Calculated properties

formula  space group  theory  E_f [eV per atom]
Pt4Au3Sn  I4/mmm  r2SCAN+rVV10  -0.13